Q: What does vdW-DF2 give for a SrRh₂Zn(112̄0) slab in R3̄m (10.9 Å film)?
A: The mean density of states in a window of roughly ±0.2 eV centred on EF is 0.947 states/eV per atom.

Q: What does DFT (LDA) give for PuOsB4 in Cmmm (remark: not the ground state)?
A: The magnetic moment per atom is 0.73 μ_B/atom.